r²SCAN run on Sc2Al3Ge2 (C2/m, No. 12) finished: formation energy from the elements = -0.5 eV atom⁻¹
LDA run on MgCu2Zn10 (P-1, No. 2), V_{Zn}⁰ (14-fold site), 26 atoms per supercell finished: mean density of states in a window of roughly ±0.4 eV centred on EF = 0.281 states/eV per atom
r²SCAN run on TaVAl6 (P4/mmm, No. 123), Zr_{Ta}, 1 of 4 replaced finished: energy of substitution = -0.3 eV
optB88-vdW run on TiO (P-62m), Sr substituting for Ti (6-fold site), 1 in 18 finished: mean density of states in a window of roughly ±0.4 eV centred on EF = 0.212 states/eV per atom
MS0 run on MgPbBr4 (P2/m, No. 10), Sn_{Pb}, 1 of 4 replaced finished: theoretical largest spacing between adjacent energy levels near the Fermi level = 2.980 eV, theoretical energy gap between occupied and unoccupied states = 2.980 eV
vdW-DF-C09 run on CsRbC2O2 (Cmcm, No. 63) (remark: doubtful: it includes the strain energy of another functional's geometry) finished: formation energy from the elements = -1.0 eV atom⁻¹
HSE06 run on Ti4AlC2S (P-6m2, No. 187) finished: mean density of states in a window of roughly ±0.4 eV centred on EF = 0.239 states/eV per atom
PBEsol run on Y2RhAl4Ge2 (I4/mmm, No. 139) finished: formation energy from the elements = -0.8 eV atom⁻¹
vdW-DF2 run on Zr4AsN2S (P-6m2, No. 187), (11-20) slab, d_slab = 8.4 Å finished: theoretical bandgap = 0.0 eV
r²SCAN run on Pt4GaSn (P4/mmm, No. 123), (101) slab, d_slab = 10.2 Å finished: ⟨dNN⟩ = 2.521 Å, distance between the top and bottom atomic planes of the slab = 8.289 Å, shortest interatomic distance = 2.444 Å
LDA run on PbSn3Te2Se2 (Cmmm, No. 65) finished: atomic volume = 28 Å³ per atom
PBEsol run on MnCr2GeS6 (R3, No. 146), H_{i}⁰, 30 atoms per supercell (remark: doubtful: the moment doesn't fit the electron count, so bands are partly filled on this k-mesh) finished: mean density of states in a window of roughly ±0.4 eV centred on EF = 0.466 states/eV per atom, spin polarisation in the vicinity of the Fermi level = -55.17 %, net spin magnetic moment per cell = 20.64 μ_B, largest on-site spin moment = 2.444 μ_B
MS-PBEl run on YbMgSn (P31m), neutral Sn vacancy (next to 3 Mg and 6 Yb), 27-atom cell, from the pure elements (remark: doubtful: it includes the strain energy of another functional's geometry) finished: energy of formation = 2.9 eV
mBEEF run on CdGeTeO6 (P312, No. 149), (11-20) slab, d_slab = 7.6 Å finished: conduction band minimum below the vacuum level = 6.5 eV
PBEsol run on Mn2Fe5Co (I4mm, No. 107), (100) slab, d_slab = 7.9 Å finished: magnetic moment = 2.0 μB/atom
PBEsol run on CaMgF4 (C2/c, No. 15), V_{Mg}⁰, 24 atoms per supercell finished: net spin magnetic moment per cell = 2 μ_B, largest on-site spin moment = 0.562 μ_B
r²SCAN run on WRh4Pt4 (I4/mmm, No. 139) finished: atomic volume = 15 Å³ per atom
MACE-MPA-0 (machine-learned potential) run on Mo12Rh3Pb (Fm-3) finished: bulk modulus K = 233 GPa
HSE06 run on LiGaSeS (I212121, No. 24) finished: median energy of optical transitions = 7.297 eV, E_mix (ref. LiGaS2 and LiGaSe2, both I-42d) = 5.493 meV/atom
TASK run on CaPtP (P213, No. 198), (001) slab, d_slab = 9.3 Å finished: mean density of states in a window of roughly ±0.2 eV centred on EF = 0.315 states/eV per atom
HSE06 run on NbTi2C3 (P-3m1, No. 164), (10-10) slab, d_slab = 10.7 Å finished: mean density of states in a window of roughly ±0.2 eV centred on EF = 0.172 states/eV per atom
PBEsol run on Mg2La3Ag (P4/mmm, No. 123), (101) slab, d_slab = 11.0 Å finished: mean density of states in a window of roughly ±0.2 eV centred on EF = 1.117 states/eV per atom
PBEsol run on PtSbAs (P213, No. 198), (001) slab, d_slab = 9.3 Å finished: theoretical bandgap = 0.0 eV
r²SCAN run on Ti5TaSb2 (P-4m2, No. 115), V_{Ti}⁰ (site 2 of 2), relative to the pure elements, supercell of 32 atoms finished: energy of formation = 1.5 eV
r²SCAN run on NaTiS2, (11-20)-oriented slab, t ≈ 10 Å, outermost Na atoms replaced with Li (remark: doubtful) finished: electron work function = 4.2 eV
HSE06 run on LaY5As6 (C2/m, No. 12) (remark: doubtful: it includes the strain energy of another functional's geometry) finished: formation energy from the elements = -1.8 eV atom⁻¹
r²SCAN run on HfVAu4 (P4/mmm, No. 123), (101) slab, d_slab = 6.4 Å finished: ⟨dNN⟩ = 2.560 Å, distance between the top and bottom atomic planes of the slab = 6.394 Å, shortest interatomic distance = 1.849 Å
vdW-DF2 run on fergusonite LaNbO4 (C2/c), Lu substituting for Nb, 1 in 4 finished: net spin magnetic moment per cell = 1.999 μ_B, largest on-site spin moment = 0.502 μ_B
rVV10 run on SnPtSe4 (P-3m1, No. 164) finished: mean density of states in a window of roughly ±0.4 eV centred on EF = 0.216 states/eV per atom
HSE06 run on MgSc3Zn (Cmcm, No. 63), (110) slab, d_slab = 9.1 Å finished: mean density of states in a window of roughly ±0.2 eV centred on EF = 0.624 states/eV per atom
HSE06 run on AuAg2 (Fddd, No. 70), Pd_{Au}, 1 of 8 replaced finished: energy of substitution = -0.2 eV
mTASK run on alpha-MoB2 (P6/mmm) finished: mean density of states in a window of roughly ±0.4 eV centred on EF = 0.438 states/eV per atom